Computed values

Compound & Case & Theory & Remark & Result \\
\hline
Si₀.₅Ge₀.₅(100)-(2×1):Cl surface with one Cl bonded to each dimer atom & one impact of a neutral 50 eV Ar atom, polar angle 0°, aim 0.1 Å from highest Si, trajectory clearing Cl at 1.9 Å above the top by 0.64 Å and Si at the top by 0.10 Å, T_slab = 0 K, depth origin at the host's highest atom, positive downward & r²SCAN molecular dynamics & the slab is thin for this impact; one trajectory, not a mean & depth of the projectile (at 0.8 fs) -5.56 Å; depth of the projectile (at 5 fs) -4.91 Å; depth of the projectile (at 9.2 fs) -4.26 Å; depth of the projectile (at 13.5 fs) -3.61 Å; depth of the projectile (at 18.5 fs) -2.98 Å; depth of the projectile (at 26 fs) -2.45 Å \\
Si(111), with one H on each top Si atom, after 7.8 exchanges per nm² of H for Br & one impact of a neutral 25 eV Ar atom, incident along the normal, aimed at a point 0.1 Å from the highest Si atom, on a line that passes 0.10 Å from Br 2.2 Å above the top and 0.10 Å from Si at the top, slab at 0 K, depths below the host's highest atom, negative above it & r²SCAN molecular dynamics & one trajectory, not a mean & depth of the projectile (at 1.2 fs) -6.10 Å; depth of the projectile (at 7.1 fs) -5.45 Å; depth of the projectile (at 13 fs) -4.80 Å; depth of the projectile (at 19.2 fs) -4.15 Å; depth of the projectile (at 26.8 fs) -3.62 Å; depth of the projectile (at 33.9 fs) -3.69 Å \\
bare (111) face of Cu & one impact of a neutral 50 eV Ar atom, incidence angle 75° from the surface normal, impact parameters 1.68 and 0.98 Å to two top-layer Cu atoms, slab at 0 K, depth measured from the topmost host atom, positive inward & r²SCAN molecular dynamics & one trajectory, not a mean & depth of the projectile (at 145.8 fs) -4.25 Å \\
fluorinated monoclinic HfO₂(1̄11) surface with 18.3 F atoms per nm² & one impact of a neutral 35 eV Ar atom, impinging along the normal 0.1 Å from the top atom (F), path 0.08 Å from F raised 1.8 Å above the top and 0.69 Å from Hf at the top, 0 K substrate, depth positive below the host's top atom, negative above & r²SCAN molecular dynamics & one trajectory, not a mean & depth of the projectile (at 1 fs) -5.00 Å; depth of the projectile (at 6 fs) -4.35 Å; depth of the projectile (at 11 fs) -3.70 Å; depth of the projectile (at 16.6 fs) -3.07 Å; depth of the projectile (at 19.4 fs) -2.83 Å; depth of the projectile (at 42.1 fs) -2.58 Å \\